DFT results

first transition state in the aqueous cleavage of the Sc-N bond of Sc(OH)F(H2O)-NHSc(OH)2(H2O) (a cluster model of ScN) by H2O2 (keeping its O-O bond), 3 further explicit waters, etchant at 1 mol/L, a path on which the metal first binds the new group; at this point: Sc-O forms and H transfer by ωB97M-V/SMD//B3LYP-D4 -> Wiberg bond index of the Sc–N bond to the leaving group 0.50, net atomic charge of the scandium centre from intrinsic atomic orbitals 1.45 e, leaving-nitrogen IAO charge -1.01 e, Sc-O Wiberg bond order (forming bond) 0.14
second transition state for Sc–N bond cleavage in the ScN cluster model Sc(OH)2(H2O)-NHSc(OH)2(H2O) by HF and H3O⁺ in aqueous solution, 3 further explicit waters, etchant at 1 mol/L, its parts already together, a path on which the metal first binds the new group; at this point: Sc-N breaks and H transfer by ωB97M-V/SMD//B3LYP-D4 -> Wiberg bond index of the Sc–N bond to the leaving group 0.15, net atomic charge of the scandium centre from intrinsic atomic orbitals 1.44 e, leaving-nitrogen IAO charge -0.96 e